Computed values

r2SCAN+rVV10 gives the etch step (*Si)3SiBr + HCl(g) → (*Si)2SiBrCl + *SiH (HCl breaking the Si-Si back bond) on slab of Si(111) whose top-layer atoms are each capped with one H (1.15 nm² slab model) (remark: other bonds change too; the product probably lies well above its usual form) a ZPE correction to the reaction energy (separated reactants → product) of 0.08 eV.
r2SCAN+rVV10 gives the reaction Si-O + HCl → Si-Cl + H-O of one molecule with one Si-O bond in amorphous MgSiO3 (at one 1.55 Å bond picked for a low transition state, with the attacked Si bonded to 4 O, and the leaving O to 1 Si and 1 Mg at an angle of 151° to the bond) (remark: a learned potential made the glass; other bonds change too; the molecule falls apart with no barrier; the attacked bond doesn't fully break) a ZPE correction to the reaction energy (from the gas-phase molecule and pristine glass) of 0.18 eV.
r2SCAN+rVV10 gives the reaction Co(C5H5)(CO)* → Co(C5H5)* + CO* (further dissociation; following CoCp(CO)2 → Co(C5H5)(CO)* + CO*; the grafted Co is bonded to three Pt of the surface) on Pt(111) clean surface (lateral cell area of 1.07 nm²) (remark: its electronic state is in doubt; the initial surface has a lower form) a ZPE correction to the reaction energy of -0.03 eV.
r2SCAN+rVV10 predicts that the reaction SiF4(g) → SiF3* + F* (dissociative adsorption) at two neighbouring top atoms (bare Si and bare Si) on otherwise hydrogen-covered 4H-SiC(0001) (lateral cell area of 0.98 nm²) (remark: its electronic state is in doubt) has a zero-point energy correction to the reaction energy from the separated reactants to the product of 0.04 eV.